Computed values

At the PET-OMAD-S (machine-learned potential) level, rhombohedral In4BAsSb4 (R-3m) shows a ΔHf of 0.22 eV/atom.
At the MS2 level, hexagonal SbNbBi2I2 (P-6m2) (remark: doubtful: it includes the strain energy of another functional's geometry) shows a ΔHf of 0.15 eV/atom.
At the PBEsol level, tetragonal LiSbS2 (P4/mmm) shows a ΔHf of -0.69 eV/atom.
At the PET-OMat-S (machine-learned potential) level, IrNiGe (Pmn21) shows a ΔHf of -0.19 eV/atom.
At the MACE-MPA-0 (machine-learned potential) level, cubic MgCNi3 (Pm-3m) shows a ΔHf of -0.16 eV/atom.
At the r²SCAN level, monoclinic ordered In0.5Ga0.5Sb (Cm) (Cm order with 39% unlike pairs) (remark: doubtful: it includes the strain energy of another functional's geometry) shows a ΔHf of -0.21 eV/atom.
At the MS2 level, orthorhombic BaPbHf2O6 (Pmm2) (remark: doubtful: it includes the strain energy of another functional's geometry) shows a ΔHf of -3.13 eV/atom.
According to PBEsol, tetragonal ordered Cd0.5Hg0.5S (P-4m2) has a ΔHf of -0.43 eV/atom.
At the PBE level, rhombohedral CoPdSi4 (R-3m) shows a ΔHf of -0.33 eV/atom.
According to r²SCAN, orthorhombic Zn3SeTe2 (Imm2) (remark: doubtful: it includes the strain energy of another functional's geometry) has a ΔHf of -0.64 eV/atom.
At the PBEsol level, trigonal ordered Ge0.25Si0.75O2 (P3) shows a ΔHf of -2.46 eV/atom.
According to LAK, trigonal PbSiAs2 (P3m1) (remark: doubtful: it includes the strain energy of another functional's geometry) has a ΔHf of 0.33 eV/atom.